{"formula": "Ti4CoNi3", "sg": "P-1", "case": "P-1 order with 50% unlike pairs", "xc": "DFT-LDA", "remark": "doubtful: it includes the strain energy of another functional's geometry", "energy measured from that of the Cm ordering with an unlike-pair fraction of 50% [meV/atom]": -2.649}
{"formula": "monoclinic ordered SnSe0.25S0.75", "sg": "Pm", "xc": "r2SCAN0", "remark": "doubtful: it includes the strain energy of another functional's geometry", "energy measured from that of the Cm ordering with an unlike-pair fraction of 50% [meV/atom]": 1.117}